A surface Hf atom (bonded to 6 O, and to F of the adsorbate; 1.8 Å below the adsorbate-free surface's top heavy atom) beside intact adsorbed SF4 on hydroxylated monoclinic HfO2(-111), with 2.3 terminal OH and 2.3 bridging OH per nm² (coverage 0.76 per nm²) was studied in r²SCAN ΔSCF on r²SCAN+rVV10 geometries (remark: its lab check passed, but had no case like this; partly dissociated, with a bond stretched by over 18%; at best metastable, as a reacted form is lower; less sure for a transition metal in a compound), where its Hf 4f7/2 CLS relative to the substrate component equals 0.18 eV, its initial-state Hf 4f7/2 chemical shift referenced to the substrate signal equals 0.06 eV and its relaxation contribution to the Hf 4f7/2 chemical shift with respect to the substrate peak equals 0.12 eV.